## ScAlGe [P-62m]
PBEsol results
incompressibility: 92 GPa

## Mg2SiSe4 [I-42m]
r2SCAN results
atomic volume: 27.1 Å³ per atom

## orthorhombic Hf3CO2 [Immm]
PBEsol results
computed band gap: 0.00 eV

## BeInAlTe2Se2 [C2]
PBEsol results
ΔEf: -0.51 eV/atom

## AuAg [P-6m2]
vdW-DF3-opt1 results
atomic volume: 17.1 Å³ per atom

## Zr2CB [Pmma]
HISS+SOC results
density of electronic states g(E) within roughly 0.2 eV on either side of the Fermi level: 0.316 states/eV per atom

## orthorhombic SiGeCl4 [Pmn21], +1% (100) biaxial strain
LDA results
computed band gap: 1.78 eV

## Hf2MoC3 [C2/m]
HSE06 results
density of electronic states g(E) within roughly 0.4 eV on either side of the Fermi level: 0.169 states/eV per atom

## ZnMoN2 [P63mc], +3% biaxial strain in the (10-10) plane, other dimensions held
PET-MAD-S 1.6 (machine-learned potential) results
remark: without LO-TO splitting
highest optical phonon frequency at Γ: 768 cm^-1

## antifluorite Mg2Si, (111) plane strained biaxially by +2%, remaining dimensions unchanged
PBEsol+D3(BJ) results
remark: doubtful: the gap is so narrow that the bands may be crossed or inverted
computed direct band gap: 1.820 eV
measured: unstrained Mg2Si (antifluorite, Fm-3m): smallest direct gap 2.27 eV (E0 transition at k = 0, tentative assignment, electroreflectance)

## PdAu4Sn [C2/m], +1.5% biaxial strain in the (010) plane
r2SCAN results
largest Pd–ligand distance in the first coordination shell: 3.073 Å
relative change in the (010) interplanar spacing: -2.297 %

## ZrTi3Pd2 [Amm2]
LDA (VWN) results
density of electronic states g(E) within roughly 0.4 eV on either side of the Fermi level: 0.824 states/eV per atom

## Y2ZnAl [Imm2]
vdW-DF3-opt1 results
density of electronic states g(E) within roughly 0.2 eV on either side of the Fermi level: 0.848 states/eV per atom
⟨vF⟩: 2.830 10⁵ m/s
relative energy vs. the Fm-3m polymorph: 72.49 meV/atom

## orthorhombic Ag5Pt [Cmmm]
mBEEF results
density of electronic states g(E) within roughly 0.2 eV on either side of the Fermi level: 0.258 states/eV per atom

## trigonal ZrSiNbN3 [P3m1]
MACE-MPA-0 (machine-learned potential) results
atomic volume: 10.5 Å³ per atom

## tetragonal Ru3TaGe2 [P4/mmm], +0.8% axial strain in the [001] direction
r2SCAN results
density of electronic states g(E) within roughly 0.2 eV on either side of the Fermi level: 0.576 states/eV per atom
axial stress under uniaxial loading (tensile positive): 1.707 GPa